Simulation summary

## Ga₂InAl₅P₆As₂ (space group P1), neutral V_P defect (site 3 of 6), supercell size: 32 atoms
r²SCAN results
average outward displacement of the defect's nearest neighbors: 0.018 angstrom
maximum displacement of a host atom from its unrelaxed position: 1.005 angstrom